The reaction O-[C6H15Si]* + Ru(EtCp)2 → O-Ru(EtCp)* + [C6H15Si]EtCp (Ru(EtCp)2 = bis(ethylcyclopentadienyl)ruthenium) at a full inhibitor layer of butyl(dimethylamino)dimethylsilane (bound by SiMe2(nBu)(NMe2) + H* → SiC6H15* + C2H7N; 0.7 per nm²) on methyl-terminated amorphous SiO₂ with residual OH (2.8 Si-CH₃ and 1.4 OH per nm²), a model of SiOCH (slab cell with a surface area of 1.45 nm²) was studied in HSE06-D3(BJ)//r2SCAN+rVV10 (remark: not checked against measurements; one patch of a glass that a learned potential made; the slab may have a lower form), where its E(adsorbed products) − E(separated reactants) equals 2.62 eV and its reaction energy from the separated reactants to the separated products equals 3.78 eV.

the reaction ring-C5* → CCCCC* on Mo(110) (ring-C5: a ring of bare carbon atoms) was studied in optB88-vdW//rev-vdW-DF2 (remark: not checked against measurements), where its ΔE of reaction with adsorbates at infinite separation equals -1.29 eV.

Within r2SCAN+rVV10//rev-vdW-DF2, the reaction SiCl2* → SiCl* + Cl* on Ru(0001) (remark: not checked against measurements) is found to have a ΔE of reaction with adsorbates at infinite separation of -0.92 eV.

The reaction HfI4 → HfI3* + I* on amorphous Si₃N₄ with surface densities of 4.3 NH₂ and 4.3 NH per nm² (slab cell with a surface area of 1.16 nm²) was studied in HSE06-D3(BJ)//r2SCAN+rVV10 (remark: not checked against measurements; its edge-sharing tetrahedra may be unusually reactive; one patch of a glass that a learned potential made; the slab has a lower form), where its E(adsorbed products) − E(separated reactants) equals -2.77 eV.

Within RPBE//rev-vdW-DF2, the elementary step (CH₃)₃CNH₂* + * → CH₃C(CH₂)(CH₃)NH₂* + H* on Ir(111) (remark: not checked against measurements) is found to have a ΔE of reaction with adsorbates at infinite separation of 0.06 eV.

the reaction SiBr3N(CH3)2* → N(CH3)2* + SiBr3* on Si-terminated hexagonal MoSi2(10-11) was studied in r2SCAN+rVV10//rev-vdW-DF2 (remark: not checked against measurements; the surface itself rearranges), where its ΔE of reaction with adsorbates at infinite separation equals -0.80 eV.

Within optB88-vdW//r2SCAN+rVV10, the reaction [C6H6N]* + Ru(tmm)(CO)3 → [C6H6N]Ru(tmm)(CO)2* + CO (Ru(tmm)(CO)3 = tricarbonyl(trimethylenemethane)ruthenium) at a full inhibitor layer of aniline (bound by aniline → C6H6N* + ½ H2; 4.5 per nm²), less one molecule per cell, on bare TiN(100) slab (slab cell with a surface area of 1.78 nm²) (remark: not checked against measurements) is found to have an E(adsorbed products) − E(separated reactants) of 0.73 eV and a reaction energy from the separated reactants to the separated products of 0.87 eV.

The reaction Ru(tmm)(CO)3 → C7H5O3Ru* + H* (by C-H scission; Ru(tmm)(CO)3 = tricarbonyl(trimethylenemethane)ruthenium) at a full inhibitor layer of aniline (bound by aniline → C6H6N* + ½ H2; 2.0 per nm²) on clean W(110) surface (slab cell with a surface area of 1.48 nm²) was studied in r2SCAN+rVV10 (remark: not checked against measurements; no path to this product was searched), where its E(adsorbed products) − E(separated reactants) equals -2.59 eV.